Simulation summary

## Si(100)-(2×1):H (one H per dimer atom), reaction Si-H* + Al(OiPr)3 → Si-Al(OiPr)2* + iPrOH (ligand exchange on a hydrogen-ended surface), 1.18 nm² supercell
transition-state theory on HSE06-D3(BJ)//r²SCAN+rVV10 with a ωB97M-V cluster correction results
remark: not checked against measurements; crowded by its periodic images; the products lie above the transition state
log10 of the rate constant of crossing the barrier in s⁻¹ (from the adsorbed state, 100 °C): -1.3
log10 of the rate constant of crossing the barrier in s⁻¹ (from the adsorbed state, 200 °C): 1.7
log10 of the rate constant of crossing the barrier in s⁻¹ (from the adsorbed state, 300 °C): 3.7
log10 of the rate constant of crossing the barrier in s⁻¹ (from the adsorbed state, 400 °C): 5.1

## unmodified (10-10) surface of B4-type (wurtzite) ZnO, ligand transfer O* + GeF4 → O-GeF3* + F*, which hands F to a top Zn atom (originally bonded to 3 O), 1.34 nm² surface cell
transition-state theory on rev-vdW-DF2//r²SCAN+rVV10 results
remark: not checked against measurements; a higher saddle may lie on the way; the saddle covers only a later part of the step
log10 of the rate constant of crossing the barrier in s⁻¹ (from the adsorbed state, 150 °C): 4.0
log10 of the rate constant of crossing the barrier in s⁻¹ (from the adsorbed state, 250 °C): 5.5
log10 of the rate constant of crossing the barrier in s⁻¹ (from the adsorbed state, 350 °C): 6.5